First-principles data

r²SCAN+rVV10 gives monoclinic I6KSn2 in C2/m a colour CIELAB (L*) of 46, a colour CIELAB (a*) of 11, a colour CIELAB (b*) of 2 and a colour CIELAB (C*) of 11.
DFT (r2SCAN) gives WCrPt6 in P4/mmm a colour CIELAB (L*) of 82, a colour CIELAB (a*) of 0.00, a colour CIELAB (b*) of -2 and a colour CIELAB (C*) of 2.
DFT (r2SCAN) predicts that orthorhombic InNi2Y6 in Immm has a colour CIELAB (L*) of 78, a colour CIELAB (a*) of 2, a colour CIELAB (b*) of 5 and a colour CIELAB (C*) of 5.
DFT (r2SCAN) gives monoclinic GaPtRh6 in C2/m a colour CIELAB (L*) of 90, a colour CIELAB (a*) of 1, a colour CIELAB (b*) of 3 and a colour CIELAB (C*) of 3.
DFT (r2SCAN) gives tetragonal Au3La2SnZn4 in P-4m2 a colour CIELAB (L*) of 80, a colour CIELAB (a*) of 0.00, a colour CIELAB (b*) of 6 and a colour CIELAB (C*) of 6.
DFT (r2SCAN) gives tetragonal ordered BaMg2In1.5Ga0.5 in P-4m2 a colour CIELAB (L*) of 75, a colour CIELAB (a*) of 3, a colour CIELAB (b*) of -4 and a colour CIELAB (C*) of 5.
r²SCAN+rVV10 predicts that orthorhombic GaGeKTe3 in Cmcm has a colour CIELAB (L*) of 69, a colour CIELAB (a*) of -1, a colour CIELAB (b*) of 0.00 and a colour CIELAB (C*) of 1.
r²SCAN+rVV10 gives LiLaSb2 in P4/nmm a colour CIELAB (L*) of 68, a colour CIELAB (a*) of 2, a colour CIELAB (b*) of -6 and a colour CIELAB (C*) of 6.
DFT (r2SCAN) predicts that tetragonal IrNb3Pt2 in P4/mmm has a colour CIELAB (L*) of 82, a colour CIELAB (a*) of -1, a colour CIELAB (b*) of 3 and a colour CIELAB (C*) of 4.
DFT (r2SCAN) gives tetragonal GaMn2Ti in P4/mmm a colour CIELAB (L*) of 79, a colour CIELAB (a*) of -1, a colour CIELAB (b*) of 6 and a colour CIELAB (C*) of 6.
DFT (r2SCAN) gives orthorhombic Cu2GaMg2 in Immm a colour CIELAB (L*) of 81, a colour CIELAB (a*) of 13, a colour CIELAB (b*) of 0.00 and a colour CIELAB (C*) of 13.
DFT (r2SCAN) predicts that orthorhombic Hf6Rh5Ru in Cmmm has a colour CIELAB (L*) of 67, a colour CIELAB (a*) of 11, a colour CIELAB (b*) of 4 and a colour CIELAB (C*) of 12.
DFT (r2SCAN) predicts that La2AgSi3 in Imm2 has a colour CIELAB (L*) of 74, a colour CIELAB (a*) of 1, a colour CIELAB (b*) of 1 and a colour CIELAB (C*) of 1.
DFT (r2SCAN) gives monoclinic C6MgTa5 in C2/m a colour CIELAB (L*) of 68, a colour CIELAB (a*) of 2, a colour CIELAB (b*) of 5 and a colour CIELAB (C*) of 5.
DFT (r2SCAN) gives HfTi3 in P63/mmc a colour CIELAB (L*) of 82, a colour CIELAB (a*) of -2, a colour CIELAB (b*) of 2 and a colour CIELAB (C*) of 3.
DFT (r2SCAN) gives tetragonal Co2CrMn5 in I4/mmm a colour CIELAB (L*) of 78, a colour CIELAB (a*) of 0.00, a colour CIELAB (b*) of -2 and a colour CIELAB (C*) of 2.
DFT (r2SCAN) predicts that monoclinic Ir2PtRh6 in C2/m has a colour CIELAB (L*) of 92, a colour CIELAB (a*) of -1, a colour CIELAB (b*) of 3 and a colour CIELAB (C*) of 3.
DFT (r2SCAN) gives hexagonal BiO8Pt3 in P63mc a colour CIELAB (L*) of 53, a colour CIELAB (a*) of -3, a colour CIELAB (b*) of -5 and a colour CIELAB (C*) of 5.
DFT (r2SCAN) predicts that hexagonal AsHZr in P-6m2 has a colour CIELAB (L*) of 77, a colour CIELAB (a*) of -4, a colour CIELAB (b*) of 1 and a colour CIELAB (C*) of 4.
DFT (r2SCAN) predicts that Au6Zn5Ga in Cmmm has a colour CIELAB (L*) of 87, a colour CIELAB (a*) of 1, a colour CIELAB (b*) of 1 and a colour CIELAB (C*) of 2.
DFT (r2SCAN) predicts that trigonal ordered Hf0.75Ti0.25Sb0.5P0.5 in P3m1 has a colour CIELAB (L*) of 72, a colour CIELAB (a*) of 1, a colour CIELAB (b*) of 1 and a colour CIELAB (C*) of 1.
DFT (r2SCAN) gives rhombohedral Ca2PdZn3 in R-3m a colour CIELAB (L*) of 88, a colour CIELAB (a*) of -2, a colour CIELAB (b*) of 8 and a colour CIELAB (C*) of 9.
DFT (r2SCAN) gives orthorhombic AgAu3Ba4 in Pmm2 a colour CIELAB (L*) of 71, a colour CIELAB (a*) of 6, a colour CIELAB (b*) of 8 and a colour CIELAB (C*) of 10.
DFT (r2SCAN) predicts that orthorhombic TiVW14 in Cmmm has a colour CIELAB (L*) of 79, a colour CIELAB (a*) of 1, a colour CIELAB (b*) of 3 and a colour CIELAB (C*) of 3.